{"compound": "(11-20) trigonal Al4AsPSb2 surface", "space_group": "P3m1", "system": "6.2 Å thick layer", "method": "hybrid DFT (HSE06)", "computed smallest direct gap [eV]": 1.293}
{"compound": "(001) triclinic FInO3Se surface", "space_group": "P-1", "system": "6.5 Å thick layer", "method": "hybrid DFT (HSE06)", "computed smallest direct gap [eV]": 5.198}
{"compound": "monoclinic I3NbTe", "space_group": "P2/c", "system": "2D sheet, number of layers: 2", "method": "HSE06+D3(BJ)", "computed smallest direct gap [eV]": 1.405}
{"compound": "(100) orthorhombic CdPb2S3 surface", "space_group": "Imm2", "system": "8.4 Å thick layer", "method": "r2SCAN+rVV10", "computed smallest direct gap [eV]": 1.538}